Calculated properties

1. Ag₂MoBr₆, neutral V(Ag) center in a sheet, 36 atoms per supercell: r2SCAN E_vac − EF 6.37 eV
2. orthorhombic gersdorffite (nickel sulfarsenide), (100) face, film 11.2 angstroms in thickness: HSE06 E_vac − EF 5.29 eV
3. tetragonal cerium dicarbide, (110) face, film 10.5 angstroms in thickness: HSE06 E_vac − EF 2.27 eV [expt.: CeC2 (I4/mmm): work function = 2.49 eV]
4. MgZrZn2 (space group Fm-3m), (110) surface, 6.9 Å film: r2SCAN E_vac − EF 4.47 eV
5. Nb₂RhCo₂ (space group P4/mbm), (100) face, film 13.5 angstroms in thickness: BEEF-vdW E_vac − EF 4.24 eV
6. Sr₂Ir₂CuSi₃ (space group Amm2), (010) face, film 8.4 angstroms in thickness: HSE06 E_vac − EF 3.54 eV
7. Au6Ag5Sn, (010) film, about 9 Å thick ({11-20} on the underlying hexagonal axes): LDA E_vac − EF 4.85 eV
8. HfZrMo, (100) slab, around 8 angstroms thick, outermost zirconium swapped out for niobium: HISS E_vac − EF 3.41 eV
9. Ni₃CuAl₃ (space group R3m), (11-20) face, film 4.0 angstroms in thickness: PBEsol E_vac − EF 4.42 eV
10. Sc₅Ir₄In (space group P4/mmm), (110) face, film 6.6 angstroms in thickness: PBEsol E_vac − EF 3.97 eV
11. Hf2Zr3N4 (space group P-3m1), (10-11) surface, 5.4 Å film: LDA E_vac − EF 3.21 eV
12. Sr₂CaAu (space group Pnma), (001) face, film 10.7 angstroms in thickness: MS-PBEl E_vac − EF 2.44 eV
13. VCo₂NiSi₅ (space group Imm2), (100) face, film 5.6 angstroms in thickness: r2SCAN E_vac − EF 4.78 eV
14. VIrCuGa, (110) slab, around 10 angstroms thick, outermost copper swapped out for manganese: PBEsol (remark: doubtful) E_vac − EF 4.76 eV
15. AgGa₂Al₃ (space group C2/m), (010) face, film 8.7 angstroms in thickness: PBEsol E_vac − EF 4.06 eV
16. Zr₂TiPdTe₈ (space group Pm), nanosheet, 2-layer: r2SCAN E_vac − EF 4.82 eV